Crystal; Symmetry; System; Functional; Result
cesium lead oxide Cs2Pb2O3; I213, no. 199; -; r²SCAN+rVV10; "shear modulus 10 GPa; Young's modulus 26 GPa"
gallium aluminum arsenide Ga4AlAs5; R3m, no. 160; -; r2SCAN meta-GGA; bulk modulus 73 GPa
palladium zirconium fluoride PdZrF8; P-1, no. 2; -; r²SCAN+rVV10; net magnetic moment 0.00 μB/atom
gadolinium zinc oxide Gd2Zn2O5; C2221, no. 20; -; r2SCAN meta-GGA; volume 14.4 Å³/atom
Mn6IrGa intermetallic; Fm-3m, no. 225; -; r2SCAN meta-GGA; "density 8.72 g/cm³; energy above competing phases 42 meV/atom; cohesive energy 3.89 eV/atom; states at Fermi level 0.75 per eV per atom"
NbSn intermetallic; P213, no. 198; (100) slab; r2SCAN meta-GGA; surface energy 1.32 J/m2
platinum germanide Pt4Ge; P4/nmm, no. 129; -; r2SCAN meta-GGA; "density 17.61 g/cm³; energy above competing phases 4 meV/atom; cohesive energy 5.57 eV/atom; states at Fermi level 0.85 per eV per atom"
barium oxide BaO; F-43m, no. 216; -; r2SCAN meta-GGA; net magnetic moment 0.00 μB/atom
NiMn2VTiZr; Cm, no. 8; -; r2SCAN meta-GGA; "largest atomic moment 2.91 μB; magnetisation 0.24 T; size of the spin polarisation at Fermi level 15 %"
ZrFe4Al8 intermetallic; I4/mmm, no. 139; -; r2SCAN meta-GGA; formation energy -0.38 eV/atom
Au2ZrTiO5; P-1; -; r²SCAN+U; "density 8.45 g/cm³; energy above competing phases 93 meV/atom"
copper chromium oxide Cu2CrO5; I41/a, no. 88; -; r2SCAN meta-GGA; formation energy -1.22 eV/atom